Simulation summary

* AcInTeO6 in P-31c, #163: DFT (r2SCAN) ⟨q_Bader⟩(In) 1.98 e, ⟨q_Bader⟩(Ac) 2.43 e, ⟨q_Bader⟩(Te) 3.42 e, ⟨q_Bader⟩(O) -1.31 e
* CoInAs in Pmn21: DFT (r2SCAN) ⟨q_Bader⟩(Co) -0.22 e, ⟨q_Bader⟩(In) 0.41 e, ⟨q_Bader⟩(As) -0.19 e
* Sc3AsS in Pnma, #62: DFT (r2SCAN) ⟨q_Bader⟩(Sc) 1.27 e, ⟨q_Bader⟩(As) -2.02 e, ⟨q_Bader⟩(S) -1.79 e
* Y8SiSe3S4 in R-3m: DFT (r2SCAN) ⟨q_Bader⟩(Y) 1.72 e, ⟨q_Bader⟩(Si) -2.24 e, ⟨q_Bader⟩(Se) -1.56 e, ⟨q_Bader⟩(S) -1.72 e
* yttrium gallium iridium oxide YGaIrO6 in P-31c, #163: DFT (r2SCAN) ⟨q_Bader⟩(Y) 2.34 e, ⟨q_Bader⟩(Ga) 2.01 e, ⟨q_Bader⟩(Ir) 2.31 e, ⟨q_Bader⟩(O) -1.11 e
* Y5Au2Si2 in Cmce: DFT (r2SCAN) ⟨q_Bader⟩(Y) 1.62 e, ⟨q_Bader⟩(Au) -2.08 e, ⟨q_Bader⟩(Si) -1.97 e
* scandium zirconium osmium silicide Sc2ZrOs3Si3 in Amm2, #38: DFT (r2SCAN) ⟨q_Bader⟩(Sc) 1.58 e, ⟨q_Bader⟩(Zr) 1.67 e, ⟨q_Bader⟩(Os) -1.30 e, ⟨q_Bader⟩(Si) -0.31 e
* NaMgPO4 in Pnma, #62: DFT (r2SCAN) ⟨q_Bader⟩(Na) 0.88 e, ⟨q_Bader⟩(Mg) 1.78 e, ⟨q_Bader⟩(P) 3.87 e, ⟨q_Bader⟩(O) -1.63 e
* Hf-Pd compound Hf3Pd in P4/mmm, #123: DFT (r2SCAN) ⟨q_Bader⟩(Hf) 0.50 e, ⟨q_Bader⟩(Pd) -1.50 e
* ErScO2Se in P2_1/m, #11: DFT (r2SCAN) ⟨q_Bader⟩(Er) 2.10 e, ⟨q_Bader⟩(Sc) 2.03 e, ⟨q_Bader⟩(O) -1.38 e, ⟨q_Bader⟩(Se) -1.38 e
* magnesium gold nitride Mg3AuN in Pm-3m, #221: DFT (r2SCAN) ⟨q_Bader⟩(Mg) 1.64 e, ⟨q_Bader⟩(Au) -2.45 e, ⟨q_Bader⟩(N) -2.47 e
* HfAgAu4 in C2/m: DFT (r2SCAN) ⟨q_Bader⟩(Hf) 1.90 e, ⟨q_Bader⟩(Ag) 0.21 e, ⟨q_Bader⟩(Au) -0.53 e
* CuAlI2Br2 in C2, #5: r²SCAN+rVV10 ⟨q_Bader⟩(Cu) 0.46 e, ⟨q_Bader⟩(Al) 2.27 e, ⟨q_Bader⟩(I) -0.62 e, ⟨q_Bader⟩(Br) -0.74 e
* FeZnGe in Pmmm: DFT (r2SCAN) ⟨q_Bader⟩(Fe) 0.08 e, ⟨q_Bader⟩(Zn) 0.16 e, ⟨q_Bader⟩(Ge) -0.24 e
* Cu-Ag-Au compound Cu2Ag5Au4 in P2/m, #10: DFT (r2SCAN) ⟨q_Bader⟩(Cu) 0.29 e, ⟨q_Bader⟩(Ag) 0.16 e, ⟨q_Bader⟩(Au) -0.35 e
* Sc-Mg-Pd-Ga compound ScMgPdGa in F-43m, #216: DFT (r2SCAN) ⟨q_Bader⟩(Sc) 1.51 e, ⟨q_Bader⟩(Mg) 1.57 e, ⟨q_Bader⟩(Pd) -1.78 e, ⟨q_Bader⟩(Ga) -1.30 e
* YHfNi2 in P4/mmm: DFT (r2SCAN) ⟨q_Bader⟩(Y) 1.48 e, ⟨q_Bader⟩(Hf) 1.44 e, ⟨q_Bader⟩(Ni) -1.46 e
* CsCl-type NiBe: DFT (r2SCAN) ⟨q_Bader⟩(Ni) -1.56 e, ⟨q_Bader⟩(Be) 1.56 e
* Ir-In-Ga compound Ir3InGa2 in P4/mmm, #123: DFT (r2SCAN) ⟨q_Bader⟩(Ir) -0.89 e, ⟨q_Bader⟩(In) 0.85 e, ⟨q_Bader⟩(Ga) 0.91 e
* La3Ir2Ga4 in C2/m: DFT (r2SCAN) ⟨q_Bader⟩(La) 1.39 e, ⟨q_Bader⟩(Ir) -1.41 e, ⟨q_Bader⟩(Ga) -0.34 e
* Rb2U3O8(IO3)4 in P-1: DFT (r2SCAN) ⟨q_Bader⟩(Rb) 0.91 e, ⟨q_Bader⟩(U) 3.06 e, ⟨q_Bader⟩(I) 2.72 e, ⟨q_Bader⟩(O) -1.09 e
* Sr2MgRh4P3 in P-4m2: DFT (r2SCAN) ⟨q_Bader⟩(Sr) 1.36 e, ⟨q_Bader⟩(Mg) 1.55 e, ⟨q_Bader⟩(Rh) -0.63 e, ⟨q_Bader⟩(P) -0.59 e
* TiCoIr2 in P4/mmm: DFT (r2SCAN) ⟨q_Bader⟩(Ti) 1.59 e, ⟨q_Bader⟩(Co) 0.20 e, ⟨q_Bader⟩(Ir) -0.90 e
* RbBiCuCl6 in C2: r²SCAN+U+rVV10 ⟨q_Bader⟩(Rb) 0.89 e, ⟨q_Bader⟩(Bi) 1.76 e, ⟨q_Bader⟩(Cu) 1.04 e, ⟨q_Bader⟩(Cl) -0.61 e
* Sb7O5F11 in C2, #5: DFT (r2SCAN) ⟨q_Bader⟩(Sb) 2.13 e, ⟨q_Bader⟩(O) -1.29 e, ⟨q_Bader⟩(F) -0.77 e
* yttrium manganese phosphide YMn4P2 in P4_2/mnm, #136: DFT (r2SCAN) ⟨q_Bader⟩(Y) 1.67 e, ⟨q_Bader⟩(Mn) 0.34 e, ⟨q_Bader⟩(P) -1.52 e
* Rb2Ti4O9 in C2/m: DFT (r2SCAN) ⟨q_Bader⟩(Rb) 0.87 e, ⟨q_Bader⟩(Ti) 2.30 e, ⟨q_Bader⟩(O) -1.22 e
* La-Ni-Pd compound LaNi3Pd2 in P6/mmm, #191: DFT (r2SCAN) ⟨q_Bader⟩(La) 1.58 e, ⟨q_Bader⟩(Ni) -0.13 e, ⟨q_Bader⟩(Pd) -0.59 e
* CaGe4O9 in C2: DFT (r2SCAN) ⟨q_Bader⟩(Ca) 1.70 e, ⟨q_Bader⟩(Ge) 2.53 e, ⟨q_Bader⟩(O) -1.31 e
* Ba-Rh-Ga compound BaRh2Ga9 in P6/mmm, #191: DFT (r2SCAN) ⟨q_Bader⟩(Ba) 1.27 e, ⟨q_Bader⟩(Rh) -1.13 e, ⟨q_Bader⟩(Ga) 0.11 e
* neodymium indium sulfide Nd3InS6 in Pnnm, #58: DFT (r2SCAN) ⟨q_Bader⟩(Nd) 1.96 e, ⟨q_Bader⟩(In) 1.44 e, ⟨q_Bader⟩(S) -1.22 e
* strontium nickel oxide SrNiO3 in P6_3mc, #186: r²SCAN+U ⟨q_Bader⟩(Sr) 1.67 e, ⟨q_Bader⟩(Ni) 1.48 e, ⟨q_Bader⟩(O) -1.05 e